AlWO4 (space group Cmmm) | vdW-DF3-opt2 (remark: doubtful: it includes the strain energy of another functional's geometry) | ΔE relative to C2/m: 41.31 meV atom⁻¹
Au3Rh2IrFe6 (space group C2/m) | PET-OMat-S (machine-learned potential) | G_VRH: 72.34 GPa | VRH Young's modulus: 187.1 GPa | Γ-point frequency of the computational cell's topmost phonon branch: 235.6 cm⁻¹ | mixing enthalpy with respect to P4/mmm Fe2RhAu and P4/mmm Fe2IrAu: -1.902 meV atom⁻¹ | Poisson's ratio (Hill): 0.293 | polycrystalline P-wave velocity: 4.369 km s⁻¹
Rh5CoMoGe (space group Pmmm) | DFT-PBEsol | minimum optical phonon frequency ω_min at the Γ point (imaginary modes negative): 101.6 cm⁻¹
VGe (space group P2_13) | hybrid DFT (HSE06) | mean atomic volume: 14 Å³/atom
Al4BAs5 (space group R3m) | hybrid DFT (HSE06) | calculated lowest direct band-gap energy E_dir: 1.066 eV | hole effective mass (harmonic mean over directions): 0.232 m_e
HfNi5 (space group Cmmm), +3% biaxial strain in the (100) plane, other dimensions held | DFT (r2SCAN) (remark: doubtful: the average over energy may be far from the value at the Fermi level itself, and can even change the other way) | average DOS within approximately ±0.2 eV of the Fermi level: 1.083 states/eV per atom
Zr2AgSi (space group P4/mmm) | DFT (LDA) | E_form: -0.4 eV/atom
Mg4KP3 (space group R-3m) | hybrid DFT (HSE06) (remark: without LO-TO splitting) | highest Γ-point phonon frequency: 407 cm⁻¹